* Hf2ZrTa3Mn6 (Cmmm, #65): r²SCAN ΔEf -0.04 eV per atom
* MgCu2SnTe3Se (Cm, #8): GGA-PBEsol bulk modulus B 51 GPa